crystal; system; functional; remark; core-level Fe 2p3/2 binding-energy shift (relative to Fe bonded to 10 C in gaseous FeCp2) [eV]
(101) surface of α-cristobalite SiO2 with a single-silanol density of 4.9 nm⁻²; "Fe atom (in CHFeO2; bonded to 2 O, and to 2 O of the surface) of the adsorbed product of the step O-Fe(C5H5)* + HCOOH → O-Fe(O2CH)* + CpH (earlier: FeCp2 binds at O-H and loses Cp as CpH), adsorbed at a surface density of 0.61 × 10¹⁴ per cm²"; PBEsol ΔSCF on r²SCAN+rVV10 geometries; "not checked against measurements; the product may have lower forms; less sure, as electrons probably drifted into a level that the hole pulls down; about the mean of a spin-split line; functionals disagree widely; less sure for a transition metal in a compound"; 2.09